Computed values

| formula | case | functional | remark | areal density of contacts between nitrogen in the film and strontium in the electrode [per nm²] | smallest interatomic separation between film-side N and electrode-side Sr [angstrom] | average length of interfacial contacts between N atoms of the film and Sr atoms of the electrode [angstrom] |
|---|---|---|---|---|---|---|
| a shorted capacitor of wurtzite GaN (0001) between IrO2-ended SrIrO3(001) electrodes | 8 cation planes thick, cubic perovskite SrIrO3 strained to fit the film, single domain, at the interface that the polarization points away from | r2SCAN+rVV10 | not checked against measurements; an electrode reconstructed; an interface reacted | 1.3 | 3.01 | 3.01 |